DFT results

At the GGA-PBEsol level, Ba2Ag5BiSe5S (Cm) (remark: without LO-TO splitting) shows a maximum zone-center phonon frequency (no LO-TO splitting) of 232 cm⁻¹.

According to PET-OMat-S (machine-learned potential), AuZnGa (P-62m) (remark: without LO-TO splitting) has a maximum zone-center phonon frequency (no LO-TO splitting) of 176 cm⁻¹.

At the r²SCAN level, CdZn4Se4Te (R3m) (+1.6% biaxial strain in the (11-20) plane, other dimensions held) (remark: without LO-TO splitting) shows a maximum zone-center phonon frequency (no LO-TO splitting) of 223 cm⁻¹.

At the vdW-DF-cx level, LiVCoAl (F-43m) (biaxial ε_∥ = +2.4%, (001) plane) (remark: without LO-TO splitting) shows a maximum zone-center phonon frequency (no LO-TO splitting) of 505 cm⁻¹.